Calculated properties

r2SCAN gives HfB2O5 (space group P4/nbm) an enthalpy of formation of -3.0 eV atom⁻¹.

r2SCAN predicts that monoclinic Cu2HgSiTeS3 (space group Cm, No. 8) has an enthalpy of formation of -0.4 eV atom⁻¹.

r2SCAN gives Tl2CuCdInTe4 (space group Cm) (no spin) an enthalpy of formation of -0.4 eV atom⁻¹.

r2SCAN+rVV10 predicts that orthorhombic Be2PH (space group Cmcm, No. 63) has an enthalpy of formation of -0.2 eV atom⁻¹.